DFT results

r2SCAN predicts that orthorhombic AgMnZrS4 (Imma, #74) has a number of 4d electrons per silver atom in filled states of 9.7, a barycentre of the filled part of the Ag 4d band referenced to the valence band edge E_v of -3.45 eV, a number of 3d electrons per manganese atom in filled states of 5.2, a barycentre of the filled part of the Mn 3d band referenced to the valence band edge E_v of -3.33 eV, a number of 4d electrons per zirconium atom in filled states of 2.5 and a number of 3p electrons per sulfur atom in filled states of 4.8. r2SCAN+rVV10 gives rhombohedral Ba4ZrSe6 (R-3c, #167) a number of 5p electrons per barium atom in filled states of 6.0, a barycentre of the filled part of the Ba 5p band referenced to the valence band edge E_v of -12.37 eV, a number of 4d electrons per zirconium atom in filled states of 2.7, a number of 4p electrons per selenium atom in filled states of 5.2 and a barycentre of the filled part of the Se 4p band referenced to the valence band edge E_v of -1.58 eV.